formula & symmetry & system & theory & remark & result \\
\hline
Zr$_4$WZn$_3$ & P4/mmm, No. 123 & (110) facet, 4.7 Å thick film & r²SCAN & - & mean nearest-neighbour (NN) spacing 2.765 angstrom; geometric slab thickness excluding atomic radii 3.046 angstrom; shortest nearest-neighbor distance 2.693 angstrom \\
TaSiC2 & Cm & (010) surface, 6.5 Å film & HSE & doubtful & electron affinity (EA) 3.73 eV \\
NaLiBe$_2$As$_2$ & P$\bar{3}$m1, No. 164 & (11$\bar{2}$0) facet, 3.8 Å thick film & sX-LDA & - & theoretical minimum vertical band gap 2.002 eV \\
CuGaGe & F-43m & (110) surface, 8.2 Å film & LDA & doubtful: it includes the strain energy of another functional's geometry & surface energy γ 0.96 J/m2 \\
Zn$_3$S$_2$Se & P3m1, No. 156 & (11$\bar{2}$0) facet, 3.9 Å thick film & PET-MAD-S 1.6 (machine-learned potential) & - & surface energy γ 0.40 J/m2 \\
ScPtAgZn & F-43m & - & GGA-PBEsol & - & V/N 16.2 Å3/atom \\
Mg2Ga5 & I4/mmm & neutral Ga vacancy (9-fold site), 28-atom cell & GGA-PBEsol & - & density of states within about 0.4 eV of the Fermi energy 0.342 states/eV per atom \\
MgSbSe$_2$I & C2/m, No. 12 & (100) facet, 13.2 Å thick film & HSE & - & IP 5.91 eV \\